DFT results

We ran r²SCAN on Sr2Pt4AgGa3 in P-4m2 and found that its occupation n_4p per Ga atom is 2.3 and its occupied Ga 4p band center relative to the Fermi level is -3.39 eV.